DFT results

At the DD-r2SCAN level, W on Hf's site next to a vacancy of Hf in monoclinic HfO2 in P21/c (net spin 2 μB at charge +2 and 1 μB at charge +1) (remark: the same atoms are lower as another defect; the pair isn't bound at some charges; such values missed their lab check) shows a vertical photoluminescence energy for electron capture at charge +2 of 3.49 eV.